Computed values

crystal  symmetry  case  method  remark  result  experimental value
molybdenum disilicide (MoSi₂)  Fm3̄m, no. 225  -  rSCAN  doubtful: it includes the strain energy of another functional's geometry  relative total energy (P6222 phase taken as zero) 826.5 meV atom⁻¹  -
titania (TiO₂)  Fd3̄m, no. 227  -  r²SCANh  -  computed Eg (direct) 4.663 eV  TiO2 (anatase, I41/amd): smallest direct gap 3.5 eV
HfSi₃O₈  P3, no. 143  1.5 GPa  r²SCAN  -  harmonic mean of the directional hole effective masses 2.267 m0  -
corundum-type vanadium(III) oxide  R3̄c, no. 167  -  HSE  -  net magnetic moment μ 0.00 Bohr magnetons per atom  -
Pb₆MgZnSe₈  P2/m, no. 10  -  MACE-MPA-0 (machine-learned potential)  -  lowest optical phonon frequency at Γ (imaginary shown as negative) -43.96 1/cm  -
NbMoS₄  R3m, no. 160  +1.6% axial strain along [11̄00] at fixed cross-section  GFN1-xTB (tight binding)  -  density of electronic states g(E) within roughly 0.2 eV on either side of the Fermi level 0.759 states/eV per atom; strain energy 1.865 meV atom⁻¹; uniaxial normal stress (compression negative) 2.022 GPa  -
InGaP₂  P4̄m2, no. 115  with the lattice vectors of InGaAs₂  GGA-PBE  -  bulk modulus B0 31 GPa  -
LiCuV₂O₄  Imma, no. 74  -  PBE+U  -  maximum local spin moment 2.380 μB  -
Sr₂Bi₂O₄BrCl  Amm2, no. 38  -  GGA-PBE  -  distance from Sr to its farthest first-shell neighbor 2.506 Å  -
K₂CdSiSe₄  I4̄, no. 82  +1% [110] uniaxial strain  GGA-PBE  -  cell volume per atom 31.2 Å³ per atom  -
InAu₇O₄  C2/m, no. 12  -  MACE-MPA-0 (machine-learned potential)  -  lowest optical phonon frequency at Γ (imaginary shown as negative) -33.82 1/cm  -
Sr2SnZrO6  Pmm2  -  GGA-PBE  -  formation energy from the elements -2.85 eV atom⁻¹  -
BaHfInSi₂  Cmmm, no. 65  1 GPa  GGA-PBE  -  cell volume per atom 24.1 Å³ per atom  -
WTeO₆  P4mm, no. 99  -  PET-OMat-S (machine-learned potential)  doubtful  cell volume per atom 14.1 Å³ per atom  -
LaBeSbO  P4/nmm, no. 129  -  GGA-PBE  -  computed bandgap energy 0.50 eV  -
Ti₂TaNbCo₈  R3m, no. 160  -  GGA-PBE  -  computed bandgap energy 0.00 eV  -